{"formula": "alpha-quartz silica", "case": "point defect Cr_Si, charge -2, spin 2, about C2 symmetry, nucleus: O with 2 Si at 1.60 to 1.63 Å, 3.47 Å from the atom with the most spin, mean of 2 alike", "xc": "PBEsol on HSE06 geometries", "isotropic ¹⁷O hyperfine coupling a [MHz]": -0.49, "axial ¹⁷O hyperfine coupling b (A∥ = a + 2b) [MHz]": -0.26, "quadrupole coupling eQVzz/h of ¹⁷O [MHz]": -5.11, "net spin on the atom (in its Voronoi cell) [electrons]": 0.006}
{"formula": "amorphous InGaZnO4 of low density (4.75 g/cm³)", "case": "Zn atom (bonded to 4 O; 3.58 Å from the defect) (the higher in shift of 2 such) at interstitial H (charge -1; as H on metal; nearest metals Ga at 1.7 Å, In at 2.0 Å, In at 2.4 Å, In at 3.2 Å and Ga at 3.4 Å)", "xc": "DFT (r2SCAN)", "remark": "not checked against measurements; a learned potential made the glass; usually not the lowest form at this charge; without the cell's charged background, about 0.2 eV higher per unit of positive charge; with the core hole its sign may differ", "initial-state Zn 1s binding-energy shift (relative to its element's mean in the defect-free film) [eV]": 0.02, "initial-state Zn 1s binding-energy shift (relative to the same atom without the defect) [eV]": -0.01}